{"formula": "aqueous Al(OH)2(H2O)-NH2", "case": "before any attack on the bond shown by the dash", "xc": "B3LYP-D4/C-PCM", "Al(central)–N(leaving) bond length [Å]": 1.962}
{"formula": "intermediate in the aqueous cleavage of the Al-N bond of AlF2(H2O)-NHAl(OH)2(H2O) (a cluster model of AlN) by H2O2 (keeping its O-O bond)", "case": "3 further explicit waters, etchant at 1 mol/L, a path on which the metal first binds the new group; at this point: with the bond whole and a new group other than water on the metal", "xc": "B3LYP-D4/C-PCM", "Al(central)–N(leaving) bond length [Å]": 1.998}